Simulation summary

1. LiSiBO₄ (space group Pc, monoclinic): r2SCAN, for one domain at 0 K magnitude of the longitudinal piezoelectric coefficient d33 along c 2.8 pC/N
2. SnMo₂O₇ (space group C2/c, monoclinic): r2SCAN+rVV10 E_f -2.04 eV/atom